{"compound": "Mg₂Pd₂TeSeO₁₂", "space_group": "C2", "method": "DFT-PBEsol", "remark": "without LO-TO splitting", "top zone-centre optical mode [1/cm]": 677}